First-principles data

| crystal | symmetry | case | theory | result |
|---|---|---|---|---|
| monoclinic Hf₂NiSi₂ (hafnium nickel silicide) | No. 12 | -2.4% (001) biaxial strain | r2SCAN | maximum first-shell Ni–neighbour separation r_max 2.406 Å; (001) out-of-plane strain 2.005 % |
| monoclinic Ti-Co-Ni compound Ti₃Co₂Ni | No. 15 | uniaxial strain ∥ [001]: -0.75% | r2SCAN | maximum first-shell Ni–neighbour separation r_max 2.953 Å; average strain perpendicular to the loading direction 0.254 % |